Computed values

Within PBEsol+D3(BJ), the (11-20) surface of GaAlNP (P3m1) (7.0 Å film) is found to have an EA of 4.27 eV.
AuSiY(10-10) (P-62m, #189) (18.0 Å slab) was studied in r2SCAN, where its average nearest-neighbor distance equals 2.707 Å, its slab thickness d between the centres of the outermost atoms equals 17.04 Å and its minimum nearest-neighbour distance equals 2.575 Å.
Within HSE06, a Sn substitutional on In in InRu2Ta (P4/mmm, #123) (1 in every 8 substituted) is found to have a theoretical HOMO-LUMO energy gap ΔE_HL of 0.000 eV.
Within AM05, Al2Nb3(100) (P4/mbm, #127) (13.9 Å slab) (remark: doubtful: it includes the strain energy of another functional's geometry) is found to have a surface formation energy of 2.74 J/m^2.
In substituting for Sn (site 2 of 4) in SnGe2 (Pmm2) (1 in 8) was studied in r2SCAN+SOC (remark: doubtful: it includes the strain energy of another functional's geometry), where its substitution energy equals -0.01 eV.
Within optB88-vdW, O substituting for N in a sheet of ZrNCl (1 in 8) is found to have a theoretical widest band gap in the vicinity of the Fermi level of 2.096 eV and a theoretical HOMO-LUMO energy gap ΔE_HL of 0.000 eV.
Within PBEsol, Co3CuAl (P2/m) is found to have an atomic volume of 11.2 Å3/atom.
Within PBEsol, VFe2S4 (Cm) is found to have a formation enthalpy of -0.77 eV per atom.
An Ag substitutional on Rh (site 2 of 3) in La2Rh4ScSi3 (C222, #21) (1 in every 12 substituted) was studied in PET-OMAD-S (machine-learned potential), where its substitution energy equals 1.96 eV.
Within OFR2, a neutral Au self-interstitial in AlAu3Pd (C2/m, #12) (simulation box of 30 atoms) is found to have a density of states N(E) averaged over approximately E_F ± 0.4 eV of 0.303 states/eV per atom.
Within LDA, Al6CoGe2 (P-62m, #189) (remark: doubtful: it includes the strain energy of another functional's geometry) is found to have a formation enthalpy of -0.21 eV per atom.
Within r2SCAN, Ag2In3Sn2(100) (C2/m, #12) (8.3 Å slab) is found to have an average nearest-neighbor distance of 2.964 Å, a slab thickness d between the centres of the outermost atoms of 8.139 Å and a minimum nearest-neighbour distance of 2.790 Å.
Hg substituting for In in YScInAl (P4mm) (1 in 8) was studied in optPBE-vdW, where its density of states N(E) averaged over approximately E_F ± 0.4 eV equals 0.648 states/eV per atom.
Within PBEsol, AlCuMnPt (F-43m, #216) is found to have a bulk elastic modulus of 167 GPa.
Within PBEsol, a neutral Zn monovacancy (site 2 of 2) in Hg2Se3TeZn2 (R3m, #160) (simulation box of 32 atoms) (remark: doubtful) is found to have a total spin moment m_s of the cell of 0.212 Bohr magnetons and a highest spin magnetic moment among all atomic sites of 0.049 Bohr magnetons.
Within r2SCAN, Ag5Cu(010) (Cm, #8) (8.5 Å slab) is found to have a theoretical band gap of 0.00 eV.
Within LDA, a C substitutional on S in N2SZr3 (P63/mmc, #194) (1 in every 6 substituted) (remark: doubtful: it includes the strain energy of another functional's geometry) is found to have a substitution energy of 3.31 eV.
A Te substitutional on Ge in stannite-type Cu2GeHgS4 (1 in every 4 substituted) was studied in PET-OMat-S+D3(BJ) (machine-learned potential), where its substitution energy equals 2.35 eV.
Within PBEsol, a (101) film of ScZrSe (about 10 Å thick (on the ordered crystal's own axes), with Y for the outermost Sc) is found to have a density of states N(E) averaged over approximately E_F ± 0.2 eV of 0.928 states/eV per atom.
GeHfIr(100) (Pnma, #62) (9.7 Å slab) was studied in r2SCAN+D3(BJ)+SOC (remark: doubtful: it includes the strain energy of another functional's geometry), where its surface formation energy equals 2.35 J/m^2.
Within r2SCAN, Ga substituting for Si in GdRu2Si2 (I4/mmm) (25% Ga) is found to have a density of states N(E) averaged over approximately E_F ± 0.4 eV of 0.490 states/eV per atom, a spin polarization around the Fermi energy of 1.70 %, a total spin moment m_s of the cell of 14.61 Bohr magnetons and a highest spin magnetic moment among all atomic sites of 6.855 Bohr magnetons.
Co5Ga4Ge(110) (P4/mmm, #123) (8.0 Å slab) was studied in PBEsol, where its density of states N(E) averaged over approximately E_F ± 0.2 eV equals 0.614 states/eV per atom and its highest spin magnetic moment among all atomic sites equals 0.000 Bohr magnetons.
The (100) surface of YHOSe (P21/m) (10.3 Å film) was studied in HISS, where its theoretical min. direct gap equals 4.005 eV.
AuH2Li(11-20) (R-3m, #166) (4.7 Å slab) was studied in r2SCAN, where its valence band maximum below the vacuum level equals 5.17 eV.
A C substitutional on N (site 2 of 4) in Al2Ga3N6Sc (R3, #146) (1 in every 24 substituted) was studied in PBEsol, where its total spin moment m_s of the cell equals 0.999 Bohr magnetons and its highest spin magnetic moment among all atomic sites equals 0.288 Bohr magnetons.
BaP4Pd2(100) (I4/mmm, #139) (13.6 Å slab) was studied in PBEsol, where its WF equals 4.23 eV.
The (100) surface of TiIn2 (Cmmm) (8.5 Å film) was studied in HSEsol+SOC, where its density of states N(E) averaged over approximately E_F ± 0.2 eV equals 0.461 states/eV per atom.
Within r2SCAN+rVV10, an I substitutional on Te (next to 3 Sb) in BiSb2Te3 (P-3m1, #164) (1 in every 18 substituted) (remark: doubtful) is found to have a substitution energy of 0.23 eV.
Within HISS, CuMoNi(11-20) (P-6m2, #187) (8.2 Å slab) is found to have a theoretical band gap of 0.00 eV.
Within PBEsol, AgW3 (Immm, #71) is found to have an atomic volume of 15.9 Å3/atom.
Cu6InSn (P-6m2) was studied in BEEF-vdW, where its density of states N(E) averaged over approximately E_F ± 0.2 eV equals 0.301 states/eV per atom.
A neutral Sr monovacancy in AuGe2In3Sr3 (P31m, #157) (simulation box of 27 atoms) was studied in PBEsol, where its density of states N(E) averaged over approximately E_F ± 0.4 eV equals 0.395 states/eV per atom.